Simulation summary

At the r2SCAN+U level, CoF2 in Pa-3 (at 300 K) shows a phonon frequency at 50% of cumulative κ_lat (grain size 100 nm) of 102 1/cm and a phonon frequency at 90% of cumulative κ_lat (grain size 100 nm) of 228 1/cm. At the r2SCAN+U+rVV10 level, Rb3CrCl6 in R-3c (at 300 K) shows a phonon frequency at 50% of cumulative κ_lat (grain size 100 nm) of 28 1/cm and a phonon frequency at 90% of cumulative κ_lat (grain size 100 nm) of 81 1/cm. At the r²SCAN level, Cs2LiLaB2O6 in Pbcm, No. 57 (300 K) shows a phonon frequency at 50% of cumulative κ_lat (grain size 100 nm) of 48 1/cm and a phonon frequency at 90% of cumulative κ_lat (grain size 100 nm) of 287 1/cm. At the r2SCAN+U level, NiCrO4 in Cmcm (at 300 K) shows a phonon frequency at 50% of cumulative κ_lat (grain size 100 nm) of 105 1/cm and a phonon frequency at 90% of cumulative κ_lat (grain size 100 nm) of 220 1/cm. At the r2SCAN+U level, CoMgO2 in P21/m, No. 11 (600 K) shows a phonon frequency at 50% of cumulative κ_lat (grain size 100 nm) of 119 1/cm and a phonon frequency at 90% of cumulative κ_lat (grain size 100 nm) of 369 1/cm. According to r²SCAN, RbNbO3 in P-1 (at 300 K) has a phonon frequency at 50% of cumulative κ_lat (grain size 100 nm) of 92 1/cm and a phonon frequency at 90% of cumulative κ_lat (grain size 100 nm) of 581 1/cm. According to r²SCAN, zircon-type YbAsO4 (300 K) has a phonon frequency at 50% of cumulative κ_lat (grain size 100 nm) of 80 1/cm and a phonon frequency at 90% of cumulative κ_lat (grain size 100 nm) of 224 1/cm. At the r2SCAN+U level, MgMnSi2O6 in C2/c (at 300 K) shows a phonon frequency at 50% of cumulative κ_lat (grain size 100 nm) of 112 1/cm and a phonon frequency at 90% of cumulative κ_lat (grain size 100 nm) of 387 1/cm.